DFT results

- Ga3P2As [P3m1]: WC V/N 21.4 Å³ per atom
- W3Mo6MnCr2 [Imm2]: HSE06 V/N 14.5 Å³ per atom
- NiAg3 [I4/mmm]: r2SCAN in-plane ρλ product 11.10 10⁻¹⁶ Ω m², out-of-plane (c-axis) ρλ product 9.886 10⁻¹⁶ Ω m²
- HfGeSe4 [I4_1/a]: HSE12s calculated bandgap energy 0.00 eV
- InAl2As3 [Imm2], at 1 gigapascals: PBEsol lowest optical phonon frequency at Γ (imaginary shown as negative) 63.56 cm^-1, direction-averaged lattice contribution to the thermal conductivity at 300 K 20.06 W/m·K, average κ_L at 300 K (isotopically pure) 20.09 W/m·K
- Cu2Ti [Cmcm]: HSE06 electronic density of states near the Fermi level (within about 0.2 eV) 0.184 states/eV per atom
- Sn2O3 [C2/m], +2% biaxial strain in the (001) plane, other dimensions held: HSE06+D3(BJ) calculated E_g^dir 2.717 eV, strain-induced change in total energy 6.518 meV per atom, ⟨σ_∥⟩ (tension positive) 3.172 GPa
- ZrVSn [P4/nmm]: PET-MAD-S 1.6 (machine-learned potential) (remark: without LO-TO splitting) maximum zone-center phonon frequency (no LO-TO splitting) 272 cm^-1